Simulation summary

Formula, Space group, Theory, Result
Pd2AuBi2, P4/mbm, r²SCAN, number of 4d electrons per palladium atom in filled states 9.4; occupied Pd 4d band centre relative to EF -3.03 eV; number of 5d electrons per gold atom in filled states 9.8; occupied Au 5d band centre relative to EF -4.06 eV; number of 6s electrons per bismuth atom in filled states 1.9; occupied Bi 6s band centre relative to EF -10.89 eV
TiPd6In, P4/mmm, r²SCAN, B0 175 GPa
RuRh2Pt6, C2/m, r²SCAN, average Bader charge of Ru 0.54 e; average Bader charge of Rh 0.21 e; average Bader charge of Pt -0.16 e
CrWNb₂, "P4/mmm, No. 123", r²SCAN, number of 4d electrons per niobium atom in filled states 4.2; occupied Nb 4d band centre relative to EF -2.14 eV; number of 5d electrons per tungsten atom in filled states 5.0; occupied W 5d band centre relative to EF -2.11 eV; number of 3d electrons per chromium atom in filled states 5.1; occupied Cr 3d band centre relative to EF -1.49 eV